Compound & System & Theory & Remark & Result \\
\hline
Zn-substituted rutile TiO2 (8-f.u. supercell, 2 Zn_Ti, 2 oxygen vacancies) & lowest arrangement found, stress-free, space group P1, the ideal rutile cell's axes a ≤ b & PBEsol & the same calculation in r2SCAN+rVV10 missed its lab check; the rutile cell is probably only metastable; the cell is polar, so this may be a frozen ferroelectric's response; undoped rutile TiO2 comes out much too soft & soft phonon frequency for polarization along a 190 cm⁻¹; frequency of the b-polarised soft phonon 146 cm⁻¹; soft-mode frequency (E ∥ c) 377 cm⁻¹; a-axis soft-mode contribution normalized to the a-axis ionic dielectric constant 0.11; soft-mode fraction of the ionic dielectric constant along b 0.14; soft-mode share of the c-axis lattice permittivity 0.12 \\
anatase TiO2 with 2 Ga for Ti and 1 W for Ti in 16 formula units & lowest arrangement found, stress-free, space group P-4m2, the ideal anatase cell's axes a ≤ b & r2SCAN+rVV10 & this method missed its lab check & soft phonon frequency for polarization along a 259 cm⁻¹; frequency of the b-polarised soft phonon 259 cm⁻¹; soft-mode frequency (E ∥ c) 332 cm⁻¹; a-axis soft-mode contribution normalized to the a-axis ionic dielectric constant 0.52; soft-mode fraction of the ionic dielectric constant along b 0.52; soft-mode share of the c-axis lattice permittivity 0.53 \\
perovskite SrTiO3 with 4 La for Sr and 4 Al for Ti in 8 formula units & one quasi-random cell, stress-free, space group Cc, pseudocubic axes a ≤ b ≤ c & r2SCAN+rVV10 & this method missed its lab check; omits the quantum motion that keeps real SrTiO3 non-polar & soft phonon frequency for polarization along a 176 cm⁻¹; frequency of the b-polarised soft phonon 155 cm⁻¹; soft-mode frequency (E ∥ c) 155 cm⁻¹; a-axis soft-mode contribution normalized to the a-axis ionic dielectric constant 0.19; soft-mode fraction of the ionic dielectric constant along b 0.25; soft-mode share of the c-axis lattice permittivity 0.25 \\
perovskite SrSnO3 & (001) film at -3% biaxial strain, space group I4/mcm, pseudocubic axes a ≤ b & LDA & the same calculation in r2SCAN+rVV10 missed its lab check; r2SCAN+rVV10 missed a lab check of how strain shifts anatase's soft mode & soft phonon frequency for polarization along a 141 cm⁻¹; frequency of the b-polarised soft phonon 141 cm⁻¹; soft-mode frequency (E ∥ c) 260 cm⁻¹; a-axis soft-mode contribution normalized to the a-axis ionic dielectric constant 0.42; soft-mode fraction of the ionic dielectric constant along b 0.42; soft-mode share of the c-axis lattice permittivity 0.87 \\
rutile TiO2–HfO2 with (100) superlattice ordering & 3 and 1 cation planes in turn, stress-free, space group P2, the ideal rutile cell's axes & r2SCAN+rVV10 & this method missed its lab check; the cell is polar, so this may be a frozen ferroelectric's response; undoped rutile TiO2 comes out much too soft & soft phonon frequency for polarization along a 165 cm⁻¹; frequency of the b-polarised soft phonon 165 cm⁻¹; soft-mode frequency (E ∥ c) 93 cm⁻¹; a-axis soft-mode contribution normalized to the a-axis ionic dielectric constant 0.32; soft-mode fraction of the ionic dielectric constant along b 0.36; soft-mode share of the c-axis lattice permittivity 0.28 \\
Mg-doped anatase TiO2 with 1 Mg substituting for Ti and 1 oxygen vacancy per 12 formula units & lowest arrangement found, stress-free, space group P1, the ideal anatase cell's axes a ≤ b & PBEsol & the same calculation in r2SCAN+rVV10 missed its lab check & soft phonon frequency for polarization along a 271 cm⁻¹; frequency of the b-polarised soft phonon 109 cm⁻¹; soft-mode frequency (E ∥ c) 326 cm⁻¹; a-axis soft-mode contribution normalized to the a-axis ionic dielectric constant 0.31; soft-mode fraction of the ionic dielectric constant along b 0.17; soft-mode share of the c-axis lattice permittivity 0.17 \\
rutile TiO2 with 2 Y for Ti and 1 O vacancy in 8 formula units & lowest arrangement found, (110) film clamped to the lattice of SnO2, space group Imm2, the ideal rutile cell's axes a ≤ b & r2SCAN+rVV10 & this method missed its lab check; for one orientation of the dopants; r2SCAN+rVV10 missed a lab check of how strain shifts anatase's soft mode; undoped rutile TiO2 comes out much too soft & soft phonon frequency for polarization along a 85 cm⁻¹; frequency of the b-polarised soft phonon 85 cm⁻¹; soft-mode frequency (E ∥ c) 84 cm⁻¹; a-axis soft-mode contribution normalized to the a-axis ionic dielectric constant 0.13; soft-mode fraction of the ionic dielectric constant along b 0.13; soft-mode share of the c-axis lattice permittivity 0.23 \\
perovskite-type SrTiO3 & (111) film at -1% biaxial strain, space group C2/c, pseudocubic axes a ≤ b ≤ c & r2SCAN+rVV10 & this method missed its lab check; functionals disagree on whether it's polar; the soft mode is very sensitive to the pseudopotentials; its symmetry isn't settled; r2SCAN+rVV10 missed a lab check of how strain shifts anatase's soft mode; omits the quantum motion that keeps real SrTiO3 non-polar & soft phonon frequency for polarization along a 45 cm⁻¹; frequency of the b-polarised soft phonon 45 cm⁻¹; soft-mode frequency (E ∥ c) 45 cm⁻¹; a-axis soft-mode contribution normalized to the a-axis ionic dielectric constant 0.73; soft-mode fraction of the ionic dielectric constant along b 0.73; soft-mode share of the c-axis lattice permittivity 0.12 \\
perovskite SrGeO3 & stress-free, space group I4/mcm, pseudocubic axes a ≤ b ≤ c & PBEsol & the same calculation in r2SCAN+rVV10 missed its lab check; its symmetry isn't settled & soft phonon frequency for polarization along a 173 cm⁻¹; frequency of the b-polarised soft phonon 173 cm⁻¹; soft-mode frequency (E ∥ c) 250 cm⁻¹ \\
perovskite-type CaZrO3 & (110) film at +2% biaxial strain, space group Pnma, pseudocubic axes a ≤ b & r2SCAN+rVV10 & this method missed its lab check; r2SCAN+rVV10 missed a lab check of how strain shifts anatase's soft mode & soft phonon frequency for polarization along a 175 cm⁻¹; frequency of the b-polarised soft phonon 175 cm⁻¹; soft-mode frequency (E ∥ c) 84 cm⁻¹; a-axis soft-mode contribution normalized to the a-axis ionic dielectric constant 0.16; soft-mode fraction of the ionic dielectric constant along b 0.16; soft-mode share of the c-axis lattice permittivity 0.71 \\
a (001) superlattice of rutile TiO2 and ZrO2 & 2 and 2 cation planes in turn, stress-free, space group I-4, the ideal rutile cell's axes a ≤ b & LDA & the same calculation in r2SCAN+rVV10 missed its lab check; undoped rutile TiO2 comes out much too soft & soft phonon frequency for polarization along a 143 cm⁻¹; frequency of the b-polarised soft phonon 143 cm⁻¹; soft-mode frequency (E ∥ c) 238 cm⁻¹; a-axis soft-mode contribution normalized to the a-axis ionic dielectric constant 0.91; soft-mode fraction of the ionic dielectric constant along b 0.91; soft-mode share of the c-axis lattice permittivity 0.21 \\
Al-doped anatase TiO2 with 2 Al substituting for Ti and 1 oxygen vacancy per 8 formula units & lowest arrangement found, stress-free, space group P-1, the ideal anatase cell's axes a ≤ b & PBEsol & the same calculation in r2SCAN+rVV10 missed its lab check; the anatase cell is partly reconstructed; a lower form of the anatase cell exists & soft phonon frequency for polarization along a 355 cm⁻¹; frequency of the b-polarised soft phonon 66 cm⁻¹; soft-mode frequency (E ∥ c) 66 cm⁻¹; a-axis soft-mode contribution normalized to the a-axis ionic dielectric constant 0.11; soft-mode fraction of the ionic dielectric constant along b 0.20; soft-mode share of the c-axis lattice permittivity 0.14 \\